Within HSE, rhombohedral Y$_2$IrNi$_3$ in R-3m is found to have a DOS near E$_F$ (about ±0.2 eV) of 0.648 states/eV per atom.
Kr in Fm-3m (at 3 GPa) was studied in rVV10, where its effective mass of electrons equals 0.36 m0. Experiment gives Kr (solid, Fm-3m) at ambient pressure an electron mass of 0.5 m_e (from Wannier series of methyl iodide impurity, impurity absorption spectra).
trigonal KNiGaF$_6$ in P312 (parallel spins) was studied in GGA-PBEsol, where its lattice constant a equals 5.201 Å, its unit-cell parameter c equals 5.713 Å, its mass per unit volume equals 3.492 g/cm^3 and its avg. NN distance r$_{NN}$ equals 2.005 Å.
Within PBEsol+SOC, USnS in P4/nmm is found to have a DOS near E$_F$ (about ±0.2 eV) of 1.707 states/eV per atom, a maximum atom-resolved spin moment of 1.634 Bohr magnetons and a highest atom-resolved orbital moment m$_L$ in absolute value of 2.213 Bohr magnetons.
NiAs-type VS was studied in vdW-DF3-opt1, where its calculated E$_{gap}$ equals 0.00 eV.
cubic Ti$_3$Ru in Fm-3m was studied in vdW-DF-cx, where its DOS near E$_F$ (about ±0.2 eV) equals 1.679 states/eV per atom, its mean magnitude of the group velocity on the Fermi surface equals 2.881 10⁵ m/s, its degree of spin polarisation around E$_F$ equals -10.12 % and its maximum atom-resolved spin moment equals 0.734 Bohr magnetons.
MnGa2 in P4/mmm was studied in r²SCAN, where its aggregate compressional wave velocity V$_P$ equals 5.063 km/s, its polycrystalline transverse sound velocity equals 2.956 km/s and its Debye temperature from elastic wave velocities equals 385.0 K.
TaNbSbO7F in Amm2 was studied in r²SCAN, where its calculated lowest direct band-gap energy E$_{dir}$ equals 2.765 eV.
Ti2Rh in I4/mmm was studied in BEEF-vdW, where its DOS near E$_F$ (about ±0.2 eV) equals 0.513 states/eV per atom and its mean magnitude of the group velocity on the Fermi surface equals 3.877 10⁵ m/s.
monoclinic W$_3$AgO$_8$ in C2/m was studied in MACE-MPA-0 (machine-learned potential), where its lowest zone-centre optic mode frequency (negative when imaginary) equals 23.26 1/cm.
Within r²SCAN+D3(BJ), CCl3F3Si in C2/m is found to have a calculated lowest direct band-gap energy E$_{dir}$ of 6.847 eV.
Within r²SCAN, AuIn$_3$Sr$_4$N$_4$ in I4mm, tetragonal ((001) biaxial strain, ε = +0.75%) is found to have an atomic volume of 20.4 Å³/atom.
orthorhombic TaNiGa in Cmcm was studied in HSE, where its DOS near E$_F$ (about ±0.2 eV) equals 0.267 states/eV per atom.
Within r²SCAN, AgAlPbSe4 in I-4 is found to have a hole effective mass m$_h$* harmonically averaged over directions of 0.268 m0.
monoclinic MgLi$_2$SiS$_2$Se$_2$ in C2 was studied in GGA-PBEsol, where its bulk modulus K equals 42 GPa.
Sr2IrO4 in P4/mmm (-3% biaxial strain in the (100) plane) was studied in LDA, where its net spin moment equals 0.00 μB per atom. Experimentally, unstrained Sr2IrO4 (I41/acd) has a saturation moment per atom of 0.0071 μB (polycrystal, 5 K, weak ferromagnet, value at 70 kOe, magnetometry).
tetragonal SrAu$_2$Ga$_2$ in P4/nmm (at a pressure of 1 GPa) was studied in LDA, where its DOS near E$_F$ (about ±0.2 eV) equals 0.428 states/eV per atom.
KLiMoO4 in I-4 was studied in HSE03, where its calculated E$_{gap}$ equals 5.96 eV.
Within GGA-PBEsol, Cd2Be3Se5 in I-4m2 is found to have an atomic volume of 21.0 Å³/atom.
Within HSE06+D3(BJ), trigonal PS$_2$ in P-3m1 is found to have a calculated E$_{gap}$ of 0.00 eV.
rhombohedral Sc$_3$VRu$_4$ in R-3m ((0001)-plane biaxial strain: +0.75%) was studied in WC, where its DOS near E$_F$ (about ±0.2 eV) equals 0.595 states/eV per atom.
MnPt7 in I4/mmm was studied in GGA-PBEsol, where its mass per unit volume equals 19.90 g/cm^3.
monoclinic Cr$_3$WB$_4$ in Pc ((001)-plane biaxial strain: +2.4%) was studied in r²SCAN, where its atomic volume equals 9.1 Å³/atom.
BiHfCa2O6 in R3 was studied in MS0, where its calculated E$_{gap}$ equals 0.00 eV.